Calculated properties

monoclinic HfO₂(001) film on an amorphous SiO₂ substrate, Hf atom (bonded to 6 O at 1.88 to 2.73 Å; 2.6 Å from the defect's centre; 0.7 Å into the monoclinic HfO2 from the interface) at an O vacancy (charge +2; 2.6 Å into the monoclinic HfO2 from the interface) in a stack
functional: r2SCAN ΔSCF on HSE06 geometries
remark: atoms' shifts narrowly missed their lab check; one small model of the interface; the frozen core made Hf's shifts 21% too large in test molecules
Hf 4f core-level shift (CLS) referenced to the mean binding energy within the m-HfO₂ in the absence of the defect: 0.48 eV

m-hafnium oxide, complex formed by F incorporated on the O sublattice and an O monovacancy, charge -1, on the O site with 4 Hf at 2.14 to 2.25 Å and the O site with 3 Hf at 2.04 to 2.14 Å, atom: Hf with 5 O at 2.07 to 2.25 Å and 1 F at 2.22 Å, 1.9 Å from the defect
functional: HSE06 ΔSCF on r2SCAN geometries
remark: such values missed their lab check, which had only other elements; the frozen core may make Hf's shifts 10 to 20% too large
Hf 4f core-level binding energy shift from the defect-free crystal: -2.39 eV

amorphous HfO₂ capacitor with TiN(001) electrodes and 5.2 excess O atoms per nm², Hf atom (bonded to 6 O at 2.00 to 2.31 Å and 1 F at 2.08 Å; bonded to the added F; 3.2 Å into the amorphous HfO2 from the electrode's outer plane) at interstitial F (2.5 Å into the amorphous HfO2 from the electrode's outer plane) in a stack
functional: PBEsol ΔSCF on r2SCAN geometries
remark: atoms' shifts narrowly missed their lab check; one small model of the interface; the stack has a lower, rebuilt form; includes a wider rearrangement of the stack; atoms move off their sites; the frozen core made Hf's shifts 21% too large in test molecules
Hf 4f BE shift vs. the same atom without the defect: 0.00 eV
initial-state Hf 4f binding energy shift relative to the same atom in the defect-free structure: 0.01 eV
ΔEB^final(Hf 4f), screening term only, vs. the same atom without the defect: -0.01 eV